DFT results

formula	space group	system	theory	result
BeInBS4	No. 82	-	DFT-r2SCAN	magnetization M 0.00 μ_B/atom
(331) ZrRuSe surface	No. 216	-	DFT-r2SCAN	specific surface energy 1.47 J/m2
In2CrTe6	No. 164	-	r2SCAN+rVV10	calculated density 6.67 g/cm^3; E_hull (compound itself excluded from the hull) 163 meV atom⁻¹; cohesive energy of the solid 2.88 eV atom⁻¹; DOS at E_F 0.36 per eV per atom
ReO2	No. 60	-	DFT-HSE06	calculated bandgap 1.07 eV
layered perovskite Sr2VO4	-	-	DFT-HSE06	magnetization M 0.00 μ_B/atom
(11-20) Mn2Fe2GaGe surface	No. 156	-	DFT-r2SCAN	specific surface energy 1.52 J/m2
Pt2GaSe5F	Cmc21	-	r2SCAN+rVV10	E_f -0.83 eV atom⁻¹
Ca2FeRhO6	No. 14	-	r2SCAN+U	modulus of rigidity 81 GPa; Young's modulus 209 GPa
Bi3NbO5	No. 107	-	r2SCAN+rVV10	calculated density 8.22 g/cm^3; E_hull (compound itself excluded from the hull) 204 meV atom⁻¹; cohesive energy of the solid 4.80 eV atom⁻¹; DOS at E_F 0.10 per eV per atom
AlZr3N5	C2/m	-	DFT-r2SCAN	E_f -1.73 eV atom⁻¹
NiAl5Si2P8	No. 119	-	DFT-PBEsol	magnetization M 0.00 μ_B/atom
TiNi2Si2Bi	No. 194	-	DFT-r2SCAN	magnetization M 0.00 μ_B/atom
Y2Be2ZrO7	C2/c	(110) surface	DFT-r2SCAN	VBM depth below vacuum 5.88 eV
FeTe2	C2/m	double counting: fixed, bands: r2scan, kelvin: 600	r2SCAN+DMFT at 600 K with a fixed double counting	percentage of magnetic-ion-derived states at the poorer edge of the DMFT gap E_g, reported as 0 if E_g is zero or set by a wide band 0.00 %
Gd3In5S12	P3m1	-	DFT-r2SCAN	maximum on-site magnetic moment 6.95 μ_B; saturation magnetization 0.00 T; energy gain of the FM state over the most stable alternative spin configuration -1 meV per magnetic atom
Sr3IrO5	No. 4	-	DFT-r2SCAN	volume 15.0 Å^3/atom